Computed values

We ran PET-OMAD-S (machine-learned potential) on GaAlNAs in P2221 and found that its formation energy is -0.39 eV per atom. We ran PET-MAD-S 1.6+D3(BJ) (machine-learned potential) on Sb6S4Se2Te3 in Cm and found that its formation energy is -0.26 eV per atom. When BaAuSbSe3 in P21/m is calculated with PBEsol, the formation energy is -0.78 eV per atom. When Hf2ZrZnP in Cmc21 is calculated with GAM (remark: doubtful: it relaxed to a cell whose proportions differ from the given one's by over 8%), the formation energy is -0.36 eV per atom. When a freestanding sheet of AsSe2 in C2/m (layer number N = 1) is calculated with r²SCAN+D3(BJ), the formation energy is 0.03 eV per atom. When La3In5 in Cmcm is calculated with r2SCAN, the formation energy is -0.69 eV per atom. We ran HSE06 on SrRuP in P4/nmm (remark: doubtful: it includes the strain energy of another functional's geometry) and found that its formation energy is -0.98 eV per atom. When Sr2YCu3O6 in P4/mmm is calculated with BEEF-vdW (remark: doubtful: it includes the strain energy of another functional's geometry), the formation energy is -1.96 eV per atom. When Ta2Mo3 in R-3m is calculated with r²SCAN+SOC, the formation energy is -0.19 eV per atom. We ran PBEsol on Ti3Pd4In2 in P-3m1 and found that its formation energy is -0.55 eV per atom. When ZrAuIn in P63/mmc is calculated with BLYP (remark: doubtful: it includes the strain energy of another functional's geometry), the formation energy is -0.31 eV per atom. When HgZn3S3Se in R3m is calculated with PET-MAD-S 1.6+D3(BJ) (machine-learned potential), the formation energy is -0.80 eV per atom. We ran mBEEF on K2PbSnGeSe4 in Cm and found that its formation energy is -0.72 eV per atom. We ran r²SCAN+rVV10 on dizirconium silicide in I4/mmm and found that its formation energy is -0.75 eV per atom. When Zr2Si (I4/mcm) is measured, the formation enthalpy is -208.36 kJ/mol (298 K). When ScPtIn2 in I4/mmm is calculated with SevenNet-0 (machine-learned potential) (remark: doubtful: it relaxed to a cell whose proportions differ from the given one's by over 8%), the formation energy is -0.67 eV per atom. When Al2SnI6 in R3 is calculated with rev-vdW-DF2, the formation energy is -0.85 eV per atom. When ZrTi6N7 in R-3m is calculated with r2SCAN (remark: doubtful: it includes the strain energy of another functional's geometry), the formation energy is -1.95 eV per atom. We ran LDA on ScPt3Ga3 in R-3 (remark: doubtful: it includes the strain energy of another functional's geometry) and found that its formation energy is -0.80 eV per atom. When LaYMn2Al6 in Fm-3m is calculated with HSE06 (remark: doubtful: it includes the strain energy of another functional's geometry), the formation energy is -0.04 eV per atom. We ran PET-OMAD-S (machine-learned potential) on Ag5In2Sn2 in P-1 and found that its formation energy is 0.01 eV per atom. We ran r²SCAN+SOC on Cs2Hg3Ge2S8 in P-1 (remark: doubtful: it includes the strain energy of another functional's geometry) and found that its formation energy is -0.70 eV per atom. We ran r²SCAN+D3(BJ) on ordered K0.5Na1.5O in Imma (remark: doubtful: it includes the strain energy of another functional's geometry) and found that its formation energy is -1.30 eV per atom. When TaW2MoP4 in P-6m2 is calculated with SevenNet-l3i5 (machine-learned potential), the formation energy is -0.70 eV per atom. We ran PET-OMat-S (machine-learned potential) on La2RuIr3 in P63/mmc and found that its formation energy is -0.57 eV per atom.